Q: What does DFT-r2SCAN give for intermetallic ZrPd12Au6 (R-3)?
A: The formation energy per atom is -0.27 eV per atom.

Q: What does DFT-r2SCAN give for LaAsO4 (lanthanum arsenate) (I4_1/amd)?
A: The elastic constant C11 is 201 GPa, the elastic constant C12 is 35.8 GPa, the elastic constant C13 is 85.5 GPa, the elastic constant C33 is 271 GPa, the elastic constant C44 is 42.0 GPa and the elastic constant C66 is 7.7 GPa.

Q: What does DFT-r2SCAN give for Ba5(PO4)3Br (barium bromophosphate) (P6_3/m)?
A: The formation energy per atom is -3.12 eV per atom.

Task: estimate the DFT-r2SCAN result for the lithium barium zirconium sulfide Li2BaZrS4 (I-42m).
Answer: formation energy per atom -1.84 eV per atom

Q: What does r²SCAN+rVV10 give for Cs2SiIBr5 (I4mm)?
A: The energy offset between the first and second valence bands is 0.00 eV.

Q: What does DFT-HSE06 give for the lithium actinium silicide LiAcSi (P6_3/mmc)?
A: The theoretical band-gap energy is 0.00 eV.

Task: estimate the r²SCAN+rVV10 result for the bismuth hafnium selenide BiHfSe (C2/m).
Answer: bismuth 6s density of states at the Fermi energy per eV per bismuth atom 0.021, bismuth 6p density of states at the Fermi energy per eV per bismuth atom 0.26, hafnium 5d density of states at the Fermi energy per eV per hafnium atom 0.39 and selenium 4p density of states at the Fermi energy per eV per selenium atom 0.067

Q: What does DFT-r2SCAN give for intermetallic CaMg10Ag2 (Fmmm)?
A: The real dielectric function ε1(633 nm) is -21 and the imaginary permittivity ε″ at 633 nm is 15.

Task: estimate the r²SCAN+rVV10 result for La2CuTe (Cmcm).
Answer: elastic constant C11 83.9 GPa, elastic constant C12 43.5 GPa, elastic constant C13 52.1 GPa, elastic constant C22 99.9 GPa, elastic constant C23 24.4 GPa and elastic constant C33 83.4 GPa

Q: What does DFT-r2SCAN give for CaZnGe (Pnma)?
A: The electron occupation of the 3d subshell per zinc atom is 10, the occupied Zn 3d band center relative to the Fermi level is -7.99 eV, the electron occupation of the 4s subshell per germanium atom is 1.7, the occupied Ge 4s band center relative to the Fermi level is -8.94 eV, the electron occupation of the 4p subshell per germanium atom is 4.3 and the occupied Ge 4p band center relative to the Fermi level is -2.75 eV.

Task: estimate the r²SCAN+rVV10 result for intermetallic Sr4AuBi2 (R-3m) (remark: metallic, and in good metals electrons carry most of the heat).
Answer: B/G 1.89, longitudinal sound velocity vL 2.94 km s⁻¹, transverse sound velocity 1.63 km s⁻¹, average acoustic velocity 1.82 km s⁻¹, Debye temperature 165 K and glass limit of κ_lat 0.32 W/m·K

Task: estimate the DFT-r2SCAN result for YGa2Bi (P4/mmm).
Answer: interband imaginary permittivity ε″ at 0.5 eV 140, interband imaginary permittivity ε″ at 0.75 eV 95, interband imaginary permittivity ε″ at 1 eV 56, interband imaginary permittivity ε″ at 1.25 eV 44, interband imaginary permittivity ε″ at 1.5 eV 37 and interband imaginary permittivity ε″ at 2 eV 27

Q: What does DFT-r2SCAN give for the molybdenum iron carbide Mo6Fe11C5 (C2/m)?
A: The elastic constant C46 is -9.2 GPa.

Q: What does DFT-r2SCAN give for Ba12MgIn7 (R-3)?
A: The mean Bader charge on barium atoms is 0.86 e, the mean Bader charge on magnesium atoms is 1.22 e and the mean Bader charge on indium atoms is -1.66 e.

Task: estimate the DFT-r2SCAN result for PbSc3(BO3)4 (R32).
Answer: theoretical band-gap energy 0.00 eV

Q: What does r²SCAN+rVV10 give for Ba6P2I3Cl (C2/m)?
A: The atomic volume is 38.2 A^3/atom.

Q: What does DFT-HSE06 give for the gold indium telluride AuInTe2 (I-42m)?
A: The theoretical Eg^dir is 1.89 eV, the theoretical SOC-corrected band gap is 1.72 eV and the theoretical SOC-corrected minimum direct gap is 1.72 eV.

Q: What does DFT-r2SCAN give for the calcium beryllium phosphide CaBe2P2 (P-3m1)?
A: The EFG Vzz (Ca) is -0.95 ×10²¹ V/m², the asymmetry parameter η of the Ca EFG tensor is 0.00, the absolute value of the nuclear quadrupole coupling constant of calcium is 0.935 MHz, the highest-frequency Ca NQR line is 0.200 MHz, the EFG Vzz (Be) is 0.046 ×10²¹ V/m² and the asymmetry parameter η of the Be EFG tensor is 0.00.

Task: estimate the DFT-r2SCAN result for the strontium zinc silicide SrZn2Si2 (P2_1/m).
Answer: mean ε2 over 800–2500 nm (interband only, no Drude term) 24

Q: What does DFT-r2SCAN give for intermetallic SrPd2Sn2 (P4/nmm)?
A: The density is 7.68 g/cm3.

Q: What does r²SCAN+rVV10 give for C3H6N10O2 (Pc)?
A: The electron occupation of the 2p subshell per nitrogen atom is 3.3 and the N 2p-band center vs. VBM (occupied states) is -4.82 eV.

Q: What does DFT-HSE06 give for the cesium yttrium plutonium bromide CsYPuBr6 (P-31c)?
A: The theoretical band-gap energy is 1.68 eV.

Task: estimate the DFT-r2SCAN result for the bismuth cadmium zirconium oxide Bi2CdZrO6 (R3).
Answer: m*_DOS (electrons) 2.0 mₑ, conduction band effective density of states Nc at room temperature 6.9e+19 cm⁻³, energy separation to the next conduction band 0.74 eV, effective mass of holes 2.8 mₑ, density of states effective mass of holes 15 mₑ and effective density of states at the valence band edge at room temperature 1.5e+21 cm⁻³

Q: What does DFT-r2SCAN give for intermetallic SrZn2Al4 (Cmmm)?
A: The unscreened plasma energy of the conduction electrons is 6.26 eV, the unscreened plasma energy (minimum over polarisation directions) is 4.05 eV, the lowest volume plasmon energy Ep is 13.03 eV, the LSPR quality factor −ε′/ε″ (λ = 633 nm) is 0.52, the αs (opaque sample) is 28 % and the luminous transmittance T_lum for a 10 nm thin film is 14 %.

Q: What does r²SCAN+rVV10 give for Tl2CO3 (thallium carbonate) (C2/m)?
A: The B/G is 2.52, the longitudinal sound velocity vL is 2.25 km s⁻¹, the transverse sound velocity is 1.14 km s⁻¹, the average acoustic velocity is 1.28 km s⁻¹, the Debye temperature is 148 K and the glass limit of κ_lat is 0.38 W/m·K.

Task: estimate the r²SCAN+rVV10 result for C3H4N9O3Rb (P-1).
Answer: theoretical band-gap energy 2.60 eV

Task: estimate the DFT-r2SCAN result for intermetallic CoIn2 (P-1).
Answer: shortest Co–Co bond length 2.38 angstrom and NN Co–In separation 2.67 angstrom

Q: What does DFT-r2SCAN give for intermetallic SrNiZn3 (Cmcm)?
A: The interband imaginary permittivity ε″ at 3 eV is 12 and the interband imaginary permittivity ε″ at 5 eV is 4.3.

Task: estimate the DFT-r2SCAN result for intermetallic TaCr (P6_3/mmc).
Answer: tantalum 5d density of states at the Fermi energy per eV per tantalum atom 0.38 and chromium 3d density of states at the Fermi energy per eV per chromium atom 0.72

Task: estimate the DFT-r2SCAN result for intermetallic Ti5WMn6 (Cmmm).
Answer: ωp 4.97 eV, root mean square (RMS) electron velocity on the Fermi surface 4.12 ×10⁵ m/s, product of resistivity and mean free path 9.20 ×10⁻¹⁶ Ω m², ħω_p,min 4.60 eV, maximum plasma frequency 5.33 eV and ρλ product along the best axis 8.08 ×10⁻¹⁶ Ω m²

Q: What does r²SCAN+rVV10 give for Sb4As3Se (Pm)?
A: The density is 6.39 g/cm3.

Q: What does DFT-r2SCAN give for the yttrium bismuth sulfide Y5BiS4 (C2/m)?
A: The unscreened plasma energy of the conduction electrons is 3.81 eV, the unscreened plasma energy (minimum over polarisation directions) is 2.95 eV, the lowest volume plasmon energy Ep is 17.12 eV, the LSPR quality factor −ε′/ε″ (λ = 633 nm) is 0.51, the αs (opaque sample) is 45 % and the luminous transmittance T_lum for a 10 nm thin film is 67 %.